[vdW-DF3-opt2] cubic Pd6Ag2B (No. 225), neutral vacancy on the B sublattice, supercell of 36 atoms (remark: doubtful): DOS within ~0.4 eV of EF = 0.730 states/eV per atom